| crystal | space group | theory | electron effective mass m_e* at 6° from a [mₑ] | electron effective mass at 6° from c* [mₑ] | electron mass parallel to the b-axis [mₑ] |
|---|---|---|---|---|---|
| InNbCl6 | C2/m | r2SCAN+rVV10 | 2.5 | 2.6 | 2.9 |